DFT results

r2SCAN with spin–orbit coupling predicts that rhombohedral platinum sesquisulfide (Pt2S3) in R-3m (remark: The undoped crystal's own electrons and holes change the coefficient by 10 μV/K or more up to 10²¹ per cm³ at 300 K, up to 10²¹ at 600 K and up to 10²¹ at 900 K, and the second set's often at heavier doping and lower temperature too. Those values hang on the overlap, and on giving electrons and holes the same relaxation time. r2SCAN can close a real gap. HSE06 gives these bands no gap) has a undoped conductivity over relaxation time (300 K) of 150 ×10¹⁸ per Ω m s, a undoped conductivity over relaxation time (600 K) of 150 ×10¹⁸ per Ω m s and a undoped conductivity over relaxation time (900 K) of 150 ×10¹⁸ per Ω m s.
r2SCAN with spin–orbit coupling predicts that CdZnSeS in R3m (remark: The undoped crystal's own electrons and holes change the coefficient by 10 μV/K or more up to 10¹⁸ per cm³ at 900 K, and the second set's often at heavier doping and lower temperature too. Those values hang on the gap, and on giving electrons and holes the same relaxation time. r2SCAN usually makes a gap too narrow. HSE06 gives these bands a gap of 1.49 eV) has a undoped conductivity over relaxation time (600 K) of 0.00021 ×10¹⁸ per Ω m s and a undoped conductivity over relaxation time (900 K) of 0.010 ×10¹⁸ per Ω m s.
r2SCAN with spin–orbit coupling predicts that monoclinic AgCd2GaSe4 in Pm (remark: The undoped crystal's own electrons and holes change the coefficient by 10 μV/K or more up to 10²⁰ per cm³ at 300 K, up to 10²⁰ at 600 K and up to 10²⁰ at 900 K, and the second set's often at heavier doping and lower temperature too. Those values, of which some even have their sign reversed, hang on the gap, and on giving electrons and holes the same relaxation time. r2SCAN usually makes a gap too narrow. HSE06 gives these bands a gap of 0.02 eV) has a undoped conductivity over relaxation time (best conducting, 300 K) of 5.6 ×10¹⁸ per Ω m s, a undoped conductivity over relaxation time (best conducting, 600 K) of 13 ×10¹⁸ per Ω m s, a undoped conductivity over relaxation time (best conducting, 900 K) of 22 ×10¹⁸ per Ω m s, a undoped conductivity over relaxation time (second, 300 K) of 2.4 ×10¹⁸ per Ω m s, a undoped conductivity over relaxation time (second, 600 K) of 5.4 ×10¹⁸ per Ω m s and a undoped conductivity over relaxation time (second, 900 K) of 8.1 ×10¹⁸ per Ω m s.
HSE06 with spin–orbit coupling predicts that ThPtSn in F-43m has a undoped conductivity over relaxation time (600 K) of 0.0016 ×10¹⁸ per Ω m s and a undoped conductivity over relaxation time (900 K) of 0.066 ×10¹⁸ per Ω m s.
HSE06 with spin–orbit coupling predicts that monoclinic CuAu2InO6 in C2/c has a undoped conductivity over relaxation time (best conducting, 900 K) of 0.00030 ×10¹⁸ per Ω m s, a undoped conductivity over relaxation time (second, 900 K) of 0.00020 ×10¹⁸ per Ω m s and a undoped conductivity over relaxation time (third, 900 K) of 8.2e-05 ×10¹⁸ per Ω m s.
HSE06 with spin–orbit coupling predicts that arsenopyrite-type RuSbTe in P21/c has a undoped conductivity over relaxation time (best conducting, 600 K) of 0.00040 ×10¹⁸ per Ω m s, a undoped conductivity over relaxation time (best conducting, 900 K) of 0.022 ×10¹⁸ per Ω m s, a undoped conductivity over relaxation time (second, 600 K) of 0.00038 ×10¹⁸ per Ω m s, a undoped conductivity over relaxation time (second, 900 K) of 0.021 ×10¹⁸ per Ω m s, a undoped conductivity over relaxation time (third, 600 K) of 0.00034 ×10¹⁸ per Ω m s and a undoped conductivity over relaxation time (third, 900 K) of 0.019 ×10¹⁸ per Ω m s.
HSE06 with spin–orbit coupling gives monoclinic In3AsP2 in Cc a undoped conductivity over relaxation time (best conducting, 600 K) of 0.00017 ×10¹⁸ per Ω m s, a undoped conductivity over relaxation time (best conducting, 900 K) of 0.0090 ×10¹⁸ per Ω m s, a undoped conductivity over relaxation time (second, 600 K) of 0.00017 ×10¹⁸ per Ω m s, a undoped conductivity over relaxation time (second, 900 K) of 0.0088 ×10¹⁸ per Ω m s, a undoped conductivity over relaxation time (third, 600 K) of 0.00017 ×10¹⁸ per Ω m s and a undoped conductivity over relaxation time (third, 900 K) of 0.0088 ×10¹⁸ per Ω m s.
HSE06 with spin–orbit coupling gives Cd2Sn2As3P in C2 a undoped conductivity over relaxation time (best conducting, 300 K) of 5.3e-05 ×10¹⁸ per Ω m s, a undoped conductivity over relaxation time (best conducting, 600 K) of 0.021 ×10¹⁸ per Ω m s, a undoped conductivity over relaxation time (best conducting, 900 K) of 0.20 ×10¹⁸ per Ω m s, a undoped conductivity over relaxation time (second, 300 K) of 4.3e-05 ×10¹⁸ per Ω m s, a undoped conductivity over relaxation time (second, 600 K) of 0.018 ×10¹⁸ per Ω m s and a undoped conductivity over relaxation time (second, 900 K) of 0.18 ×10¹⁸ per Ω m s.
HSE06 with spin–orbit coupling predicts that tetradymite (Bi2Te2S) in R-3m has a undoped conductivity over relaxation time (300 K) of 0.032 ×10¹⁸ per Ω m s, a undoped conductivity over relaxation time (600 K) of 0.56 ×10¹⁸ per Ω m s and a undoped conductivity over relaxation time (900 K) of 1.9 ×10¹⁸ per Ω m s.
r2SCAN with spin–orbit coupling predicts that wurtzite GeSi (remark: The undoped crystal's own electrons and holes change the coefficient by 10 μV/K or more up to 10¹⁸ per cm³ at 600 K and up to 10¹⁹ at 900 K, and the second set's often at heavier doping and lower temperature too. Those values, of which some even have their sign reversed, hang on the gap, and on giving electrons and holes the same relaxation time. r2SCAN usually makes a gap too narrow. HSE06 gives these bands a gap of 0.91 eV) has a undoped conductivity over relaxation time (300 K) of 2.5e-05 ×10¹⁸ per Ω m s, a undoped conductivity over relaxation time (600 K) of 0.029 ×10¹⁸ per Ω m s and a undoped conductivity over relaxation time (900 K) of 0.40 ×10¹⁸ per Ω m s.
HSE06 with spin–orbit coupling predicts that tetragonal BaCu2Se2 in I4/mmm has a undoped conductivity over relaxation time (600 K) of 6.8e-05 ×10¹⁸ per Ω m s and a undoped conductivity over relaxation time (900 K) of 0.0058 ×10¹⁸ per Ω m s.
r2SCAN with spin–orbit coupling gives Y3WB7 in Cmcm (remark: The undoped crystal's own electrons and holes change the coefficient by 10 μV/K or more up to 10²¹ per cm³ at 300 K, up to 10²¹ at 600 K and up to 10²¹ at 900 K, and the second set's often at heavier doping and lower temperature too. Those values, of which some even have their sign reversed, hang on the overlap, and on giving electrons and holes the same relaxation time. r2SCAN can close a real gap. HSE06 gives these bands no gap) a undoped conductivity over relaxation time (300 K) of 43 ×10¹⁸ per Ω m s, a undoped conductivity over relaxation time (600 K) of 52 ×10¹⁸ per Ω m s and a undoped conductivity over relaxation time (900 K) of 61 ×10¹⁸ per Ω m s.